First-principles data

H-covered Ge(110) with one adatom bound to each topmost Ge, etch step (*Ge)(*GeH)2GeH + Br2(g) → (*Ge)(*GeH)GeHBr + *GeHBr (Br2 breaking the Ge-Ge chain bond), 1.36 nm² supercell by r²SCAN+rVV10 → zero-point correction to the reaction energy (from the separated reactants to the product) 0.05 eV